{"formula": "antiparallel bilayer of boron phosphide on MoS2 in AbA Cb stacking", "case": "atomic planes listed from the bottom, A/B/C for anions, layers strained to share one in-plane unit cell", "xc": "DFT-LDA", "remark": "not checked against measurements", "energy relative to AbA Ba stacking [meV per unit cell]": -30.85, "interlayer spacing between the facing atomic planes [Å]": 3.156, "electrostatic potential step (vacuum above minus below) [mV]": 317.0, "interlayer shear mode of rigid layers [cm-1]": 33.0, "interlayer breathing mode of rigid layers [cm-1]": 61.0}
{"formula": "an antiparallel bilayer of boron phosphide on WS2 midway between AbA Ba and AbA Cb stacking", "case": "sites lettered from the bottom, anions in capitals, strained to a common lattice", "xc": "RPA@PBEsol on r2SCAN+rVV10 geometries", "remark": "not checked against measurements; sensitive to the layer spacing, which this method didn't relax", "energy relative to AbA Ba stacking [meV per unit cell]": -3.78}